First-principles data

WC predicts that Al1 Ga1 N1 P1 (space group #24) has an excess enthalpy over a mechanical mixture of P-4m2 GaAlP2 and P-4m2 GaAlN2 of 131.8 meV/atom.